Simulation summary

Formula  Symmetry  Method  Calculated E_gap [eV]
MgCdHg4S6  Cm  DFT-HSE06  1.38